Simulation summary

OZn, phosphorus incorporated on the oxygen sublattice (P_{O}), charge 0, spin 1/2, about C1 symmetry, nucleus: O with 4 Zn at 1.97 to 1.99 Å, 3.29 Å from the atom with the most spin by r2SCAN on HSE06 geometries → ¹⁷O CQ -0.56 MHz, net spin within the atom's Voronoi cell 0.041 electrons
InGaZnO4 (P2/m), interstitial Ga, Ga and Zn ordered in rows, charge +2, spin 1/2, about Cs symmetry, nucleus: O with 1 Ga at 2.00 Å and 3 In at 2.12 to 2.21 Å, 2.12 Å from the atom with the most spin by r2SCAN on HSE06 geometries (remark: this charge is never the stable one) → ¹⁷O CQ -1.61 MHz, net spin within the atom's Voronoi cell 0.060 electrons
monoclinic ZrO2 (P21/c), vacancy of O next to a vacancy of Zr, charge -3, spin 1/2, on the O site with 3 Zr at a mean 2.09 Å, about C1 symmetry, nucleus: O with 4 Zr at 2.16 to 2.28 Å, 2.25 Å from the atom with the most spin by HSE06 (remark: the sign means little, as η is near 1) → ¹⁷O CQ -0.64 MHz, ηQ 0.99
alpha-quartz O₂Si, copper-carbon pair (Cuᵢ–C_{O}), charge +1, spin 1, about C1 symmetry, nucleus: O with 2 Si at 1.64 to 1.68 Å and 1 Cu at 2.05 Å, 2.6 Å from the atom with the most spin by DD-PBE0 on HSE06 geometries (remark: the ground state is unsure; the sign means little, as η is near 1) → ¹⁷O CQ 4.28 MHz
monoclinic HfO₂, interstitial tantalum (Taᵢ), charge +2, spin 1/2, about C1 symmetry, nucleus: O with 1 Ta at 2.10 Å and 3 Hf at 2.13 to 2.21 Å, 2.1 Å from the atom with the most spin by r2SCAN on HSE06 geometries → ¹⁷O CQ 1.99 MHz, net spin within the atom's Voronoi cell 0.052 electrons
θ-Al2O3 (C2/m), vacancy of Al, charge +2, spin 3/2, on the Al site with 4 O at a mean 1.77 Å, about C1 symmetry, nucleus: O with 3 Al at 1.79 to 1.93 Å, 4.73 Å from the atom with the most spin by r2SCAN on HSE06 geometries (remark: a lower, rearranged state exists; the state is in doubt; the ground state is unsure) → ¹⁷O CQ -5.59 MHz, net spin within the atom's Voronoi cell 0.422 electrons
c-In₂O₃, lithium incorporated on the indium sublattice (Li_{In}), charge -1, spin 1/2, on the In site with 6 O at a mean 2.19 Å, about C1 symmetry, nucleus: O with 3 In at 2.17 to 2.28 Å, with the most spin by r2SCAN on HSE06 geometries (remark: this charge is never the stable one) → ¹⁷O CQ -11.0 MHz, net spin within the atom's Voronoi cell 0.749 electrons
beta-Ga₂O₃, chromium incorporated on the gallium sublattice (Cr_{Ga}), charge +2, spin 1/2, on the Ga site with 4 O at a mean 1.84 Å, about Cs symmetry, nucleus: O with 1 Cr at 1.71 Å and 2 Ga at 1.92 to 2.13 Å, 1.71 Å from the atom with the most spin, mean of 2 alike by HSE06 (remark: the sign means little, as η is near 1) → ¹⁷O CQ 3.08 MHz, ηQ 0.97